With GGA-PBEsol, we obtain for AlGaS4Zn (space group I-4) (+2.4% (001) biaxial strain) a conduction-band effective mass of 0.24 mₑ.

With GGA-PBEsol, we obtain for FeGa3Rh2 (space group P4/mmm) (remark: without LO-TO splitting) a highest Γ-point phonon frequency of 271 cm-1.